DFT results

Formula  Case  Functional  Remark  Result
amorphous SiBCN with 8 at.% H (Si28B24N54C8H10 model)  one HF molecule, at the bottleneck of one simulation cell, centered 2.05 Å from the nearest atom of the unperturbed glass, shortest guest–host contact H···N 2.08 Å  r2SCAN+rVV10  not checked against measurements; the glass is a bond-switching model; for the intact gas, which may also react with the glass; the gas reacts beyond the saddle  permeation activation energy E_P (maximum along the most favorable pathway through the glass, measured from the free gas) -0.08 eV; energy barrier for diffusion along the easiest path through the glass (highest point minus lowest-energy site) 0.70 eV; ΔZPE (permeation barrier) 0.05 eV
hydrogenated a-SiC containing 42 atom % H (Si40C44H60 supercell)  one H2O molecule, one amorphous cell, at the diffusion path's bottleneck, nearest atom 1.56 Å from its center in the gas-free matrix, minimum penetrant–matrix distance H–H 1.37 Å  r2SCAN on r2SCAN+rVV10 geometries  not checked against measurements; the glass is a bond-switching model  permeation activation energy E_P (maximum along the most favorable pathway through the glass, measured from the free gas) 1.43 eV; energy barrier for diffusion along the easiest path through the glass (highest point minus lowest-energy site) 1.51 eV
a-Al3O3N  one He atom, in the bottleneck ring (4 Al, 1 N, 3 O) of one supercell, centered 1.7 Å from the nearest atom of the undistorted network, nearest contact 1.87 Å (He–Al)  r2SCAN on r2SCAN+rVV10 geometries  not checked against measurements; a learned potential made the glass  permeation activation energy E_P (maximum along the most favorable pathway through the glass, measured from the free gas) 1.93 eV; energy barrier for diffusion along the easiest path through the glass (highest point minus lowest-energy site) 1.54 eV
borophosphosilicate glass with three B and two P to 14 Si (modelled as Si28B6P4O75)  one HCl molecule  r2SCAN+rVV10  not checked against measurements; the glass is a bond-switching model; for the intact gas, which may also react with the glass; in some cells the gas reacts beyond the saddle, or the top is approximate, as no saddle converged  median activation energy of permeability for 5 model cells (peak of the lowest-barrier path across the glass, gas-phase reference) 0.94 eV; gas permeation activation barrier with zero-point vibrational energy (free gas to the highest point on the easiest path through the amorphous matrix, median for 5 cells) 1.01 eV; 5-cell median of the bottleneck energy on the easiest diffusion path through the glass, relative to the most stable site 1.47 eV; ZPE-corrected diffusion barrier (highest point on the lowest-barrier path through the glass, relative to the most stable site, median of 5 cells) 1.49 eV